Y3ZnAl2 (P4/mmm), Ni substituting for Al, 1 in 8 / BEEF-vdW / substitution energy 0.38 eV
VPt<sub>2</sub>Pd<sub>6</sub> (No. 69), nickel substituting for platinum (Ni<sub>Pt</sub>), site fraction 1/6 / r2SCAN (remark: doubtful) / substitution energy 0.29 eV
Sr<sub>2</sub>AuIn<sub>3</sub> (No. 8), thallium substituting for indium (Tl<sub>In</sub>) (site 3 of 3), site fraction 1/12 / HSE06 / substitution energy 0.27 eV
marcasite-type NiSe2 (Pnnm), Pt substituting for Ni, 1 in 8 / TM (remark: doubtful: it includes the strain energy of another functional's geometry) / substitution energy 0.35 eV